First-principles data

Q: What does LDA+U+SOC give for the (0001) surface of PuCl3 (P63/m) (d_slab = 8.3 Å)?
A: The electron affinity is 4.05 eV.

Q: What does HSE06 give for the (0001) surface of Co4Ni3 (P63/m) (9.9 Å film)?
A: The density of states within about 0.2 eV of the Fermi level is 0.218 states/eV per atom and the largest spin moment on one atom is 2.209 μB.

Task: estimate the PET-MAD-S 1.6 (machine-learned potential) result for Ga2Al3PAs4 (R3m).
Answer: shear modulus (Hill average) 41.39 GPa, Young's modulus (Hill average) 103.4 GPa, elastic constant C11 131.4 GPa, elastic constant C12 40.93 GPa, elastic constant C13 32.69 GPa and elastic constant C33 141.4 GPa

Task: estimate the WC result for Pd4As (P-421c) (remark: doubtful: it includes the strain energy of another functional's geometry).
Answer: formation energy -0.27 eV per atom

Task: estimate the PBEsol result for the (110) surface of Sr3Au2Sn (P4/mmm) (5.4 Å film) (remark: doubtful).
Answer: density of states within about 0.2 eV of the Fermi level 0.590 states/eV per atom

Task: estimate the PBEsol result for a thin (100)-oriented layer of CaRuCuSi2 (~8 Å thick, outermost Ca replaced by Sr).
Answer: mean distance to the nearest neighbour 2.459 Å, height between the outermost atoms 6.516 Å and distance from a replaced site to the nearest atom of the rest of the film 3.184 Å

Q: What does PBEsol give for a neutral missing Pt atom (V_Pt) (next to 8 Cu, 1 Ge and 3 Pt) in Pt4Cu5Ge (P-1) (simulation box of 30 atoms)?
A: The density of states within about 0.4 eV of the Fermi level is 0.364 states/eV per atom.

Task: estimate the PET-OMAD-S (machine-learned potential) result for a neutral missing S atom (V_S) in Zr3N2S (P63/mmc) (48-atom cell, μi = μi(pure element)).
Answer: formation energy 3.41 eV